When the point defect Mg_C in diamond (C) (charge -1, spin 1/2, about C3v symmetry, nucleus: C with 4 C at 1.52 to 1.54 Å, 3.68 Å from the atom with the most spin, mean of 3 alike) is calculated with PBEsol on HSE06 geometries (remark: not a gapped ground state in this method), the A_iso(¹³C) is 4.77 MHz, the ¹³C anisotropic hyperfine parameter b (A∥ = a + 2b) is 1.05 MHz and the N↑ − N↓ in the atom's Voronoi cell is 0.007 electrons. When the point defect Si_i in 4H-SiC (4H polytype, charge +3, spin 1/2, about C3v symmetry, nucleus: C with 4 Si at 1.87 to 1.90 Å, 4.7 Å from the atom with the most spin, mean of 3 alike) is calculated with PBEsol on HSE06 geometries (remark: this charge is never the stable one), the A_iso(¹³C) is 6.34 MHz, the ¹³C anisotropic hyperfine parameter b (A∥ = a + 2b) is 0.85 MHz and the N↑ − N↓ in the atom's Voronoi cell is 0.009 electrons.